Simulation summary

| formula | symmetry | system | theory | density of states within about 0.2 eV of the Fermi level [states/eV per atom] |
|---|---|---|---|---|
| NiPt3Si4 | Pm | +3% biaxial strain in the (001) plane | RPBE | 0.255 |